Simulation summary

We ran r²SCAN on tetragonal Rh2Ru2Lu5La2 (I4/mmm, no. 139) and found that its volume is 22.6 Å³ per atom.

When orthorhombic WNb (Cmme, no. 67) is calculated with r²SCAN, the density is 13.66 g/cm³, the energy above competing phases is 27 meV/atom, the cohesive energy is 7.23 eV/atom and the states at Fermi level is 0.60 per eV per atom.

When K3HTe (Pm-3m) is calculated with HSE06, the calculated least direct gap is 4.00 eV.

When tetragonal YLiH2O (P4/mbm, no. 127) is calculated with HSE06, the calculated band gap is 2.12 eV.

When Ba(SeH)2 (C2/c) is calculated with r²SCAN+rVV10, the net magnetic moment is 0.00 μB per atom.

We ran HSE06 on rhombohedral ThSrAs2 (R-3m, no. 166) and found that its calculated least direct gap is 1.16 eV and its density is 6.62 g/cm³.

We ran r²SCAN on orthorhombic NiLuC2 (Amm2, no. 38) and found that its density is 9.37 g/cm³, its energy above competing phases is -43 meV/atom, its cohesive energy is 6.47 eV/atom and its states at Fermi level is 0.22 per eV per atom.

We ran HSE06 on PbTeO3 (R3m) and found that its formation energy is -0.98 eV per atom.

When orthorhombic InPbLiSe3 (Cmcm, no. 63) is calculated with HSE06, the calculated band gap is 1.74 eV.

When monoclinic NbSe2Br2 (C2/m, no. 12) is calculated with r²SCAN+D4, the density-of-states mass of the electrons is 4.82 mₑ, the electrons' least distance to the next band, among the states near their edge is 0.57 eV, the electron mass in the lightest direction is 0.44 mₑ, the electron mass in the heaviest direction is 5.71 mₑ, the electrons' distance to the next band at their edge is 0.75 eV and the density-of-states mass of the holes is 3.58 mₑ.

When RbKH2 (R-3m) is calculated with r²SCAN, the formation energy is -0.27 eV per atom.

As measured, PtSe2 (P-3m1) has a density of 9.53 g/cm³. We ran r²SCAN+D4 on 1T-platinum diselenide and found that its density is 9.06 g/cm³ and its energy above competing phases is -108 meV/atom.

When triclinic ZnTc13Si21P (P-1, no. 2) is calculated with r²SCAN, the volume is 13.5 Å³ per atom.

We ran r²SCAN, of the electrons alone, at long wavelengths on LaB3C3 (Pm-3n) and found that its refractive index is 3.291 and its birefringence is 0.000.

We ran HSE06 on monoclinic lithium metaplumbate (C2/c, no. 15) and found that its formation energy is -1.42 eV per atom.

When tetragonal AuNa2N3 (I4/mmm, no. 139) is calculated with r²SCAN, the formation energy is -0.14 eV per atom.

When tetragonal Pt2Ge (I4/mmm, no. 139) is calculated with r²SCAN, the formation energy is -0.43 eV per atom.

When BaCu4Se3 (Cmcm) is calculated with r²SCAN, the volume is 20.2 Å³ per atom.

When monoclinic OsSc4Cl4 (C2/c, no. 15) is calculated with r²SCAN+rVV10, the largest Brillouin figure n⁷p²/ρv is 5633.5 10⁻⁹ m² s/kg, the change of the mean refractive index with pressure is 33.61 10⁻³ per GPa, the largest stress-optic coefficient is 28.8 per TPa and the largest acousto-optic figure of merit for longitudinal sound is 126.57 10⁻¹⁵ s³/kg.

When Sr4Al6O13 (I-43m) is calculated with r²SCAN+rVV10, the density is 3.24 g/cm³, the energy above competing phases is 53 meV/atom and the cohesive energy is 6.21 eV/atom.

When monoclinic PbBe2P2O8 (P21/c, no. 14) is calculated with r²SCAN+rVV10, the static dielectric constant is 10.4.

When ScMg3 (Pm-3n) is calculated with r²SCAN, the density is 2.07 g/cm³, the cohesive energy is 2.14 eV/atom and the states at Fermi level is 0.876 per eV per atom.

We ran HSE06 on LiAlF4 (Cccm) and found that its calculated band gap is 9.82 eV.

We ran r²SCAN on LuCuS2 (R3m) and found that its static dielectric constant is 15.2.